Task: estimate the GGA-PBEsol result for ScTi6Mo (P-6m2).
Answer: ρ 5.223 g/cm^3, average nearest-neighbor distance ⟨dNN⟩ 2.848 Å, lattice constant a 5.795 Å, lattice constant c 4.680 Å and average of the 12 shortest interatomic distances from the Mo site 2.880 Å